Computed values

GFN1-xTB (tight binding) predicts that tetragonal Co2Ni3Si10 (I4/mmm, tetragonal) ((001) biaxial strain, ε = -4.5%) has a strain-induced change in total energy of 3.189 meV/atom and an average of the two in-plane principal stresses (tension taken as positive) of -0.900 GPa.

revPBE predicts that tetragonal NbPtAl2 (I-4m2, tetragonal) has an E_form of -0.5 eV atom⁻¹.

PBE+D3(BJ) gives ilmenite-type zinc metastannate an atomic volume of 12 Å3/atom.

MACE-MPA-0 (machine-learned potential) predicts that tetragonal Sr2RuNbO6 (P4/mmm, tetragonal) ((001) biaxial strain, ε = +1%) has an atomic volume of 13 Å3/atom.

RPBE gives a two-dimensional (2D) nanosheet of Cd3ZnI8 a hole effective mass (harmonic mean over directions) of 0.532 m_e.

r²SCAN gives Ba2ZrHfO6 (P4/mmm) a calculated Eg (direct) of 3.954 eV.

LDA predicts that rhombohedral MgMn4O8 (R-3m, rhombohedral) has an average DOS within approximately ±0.4 eV of the Fermi level of 0.391 states/eV per atom, a spin polarisation in the vicinity of the Fermi level of -94.30 % and a max. atomic spin moment ms of 2.267 μB.

SevenNet-l3i5 (machine-learned potential) predicts that cubic Sn2CoTaO6 (Fm-3m, cubic) has a minimum optical phonon frequency ω_min at the Γ point (imaginary modes negative) of -193.9 cm⁻¹.

PET-MAD-S 1.6 (machine-learned potential) predicts that rhombohedral Pb6C5Ge (R3, rhombohedral) has a B0 of 70 GPa.

PET-OMat-S (machine-learned potential) gives tetragonal KRbH2 (P4/mmm, tetragonal) an arithmetic mean of the Voigt and Reuss shear moduli of 7.88 GPa, an E_VRH of 19.97 GPa, an elastic stiffness c11 of 50.81 GPa, an elastic stiffness c12 of -4.24 GPa, an elastic stiffness c13 of -3.80 GPa and an elastic stiffness c33 of 50.34 GPa.

PBE gives tetragonal MoCoSi4 (P4/mmm, tetragonal) an E_form of -0.3 eV atom⁻¹.

PBE gives monoclinic SnGeSi4O12 (C2, monoclinic) ((001) biaxial strain, ε = +1%) a me* of 0.67 m_e.

LDA gives alpha-cristobalite silicon dioxide an E_form of -3.2 eV atom⁻¹. When it is measured, the formation enthalpy is -909.5 kJ/mol (α-cristobalite, 298 K).

PBE gives Hf3SnO8 (P-4m2) an E_form of -2.9 eV atom⁻¹.

PBE gives cubic Sc6Os7Ni16 (Fm-3m, cubic) a max. atomic spin moment ms of 0.000 μB.

PBE+U gives KBi5V4O18 (Cm) a total magnetic moment per atom of 0.0 μ_B/atom.

PBE0 predicts that Cu2WS4 (P-42m) (+3% biaxial strain in the (001) plane, other dimensions held) has a calculated Eg (direct) of 3.324 eV.

PBE predicts that tetragonal Sc2Ru3Co3C2 (P-4m2, tetragonal) has a minimum optical phonon frequency ω_min at the Γ point (imaginary modes negative) of 115.4 cm⁻¹.

PET-OMAD-S (machine-learned potential) gives zinc-blende hafnium monocarbide an E_form of -0.2 eV atom⁻¹. In experiments on HfC (Fm-3m), the formation enthalpy is -230.1 kJ/mol (298 K).

PBEsol+SOC gives Pt6GeSi2 (P-62m) a calculated band-gap energy of 0.0 eV.

PBE predicts that monoclinic Ta3SbO10 (Pm, monoclinic) has a hole effective mass (harmonic mean over directions) of 2.198 m_e.

WC predicts that trigonal MgZn3O4 (P3m1, trigonal) (under uniaxial strain of -0.8% in the [1-100] direction) has a me* of 0.22 m_e.

LDA gives HfTiTaN3 (P-3m1) (P-3m1 order with 33% unlike pairs) a polycrystalline longitudinal sound velocity of 6.795 km/s, a shear sound speed (polycrystalline) of 3.832 km/s and a Debye temperature derived from elastic moduli of 585.6 K.

PBEsol predicts that tetragonal CsFeBr4 (P4/mmm, tetragonal) (lattice parameters set to RbFeBr4 values) has a total magnetic moment per atom of 0.0 μ_B/atom.

PBE predicts that orthorhombic AgCuAu2Sn2 (Immm, orthorhombic) (under uniaxial strain of +1.5% in the [001] direction) has a longest Sn–X distance (X = first-shell neighbor) of 3.136 Å.

r²SCAN predicts that PtPdSi (F-43m) has an atomic volume of 15 Å3/atom.

PBE predicts that tetragonal HfZr2TiO8 (P-42m, tetragonal) has an a of 5.101 Å, a c of 5.089 Å, a ρ_calc of 6.732 g cm⁻³ and a mean distance to the closest neighbouring atom of 2.005 Å.

PBEsol gives cubic MoZn7 (Fm-3m, cubic) an atomic volume of 14 Å3/atom.

PBE gives tetragonal Ni3Cu (I4/mmm, tetragonal) (under uniaxial strain of +3% in the [110] direction) an avg. transverse strain εT of -0.945 %.

PET-OMAD-S (machine-learned potential) gives orthorhombic In3GaSb3As (Amm2, orthorhombic) (remark: without LO-TO splitting) a highest-frequency Γ mode without LO–TO splitting of 198 cm⁻¹.

rev-vdW-DF2 gives monoclinic FeNiBr4 (C2/m, monoclinic) a calculated band-gap energy of 0.0 eV.

PBEsol gives trigonal MgZn3S2Se2 (P3m1, trigonal) (under uniaxial strain of +2% in the [1-100] direction) an atomic volume of 22 Å3/atom.